Computed values

Compound & Case & Method & Electron effective mass [electron masses] \\
\hline
InGaS2 & sheet, -1% biaxial strain in its plane & WC & 0.22 \\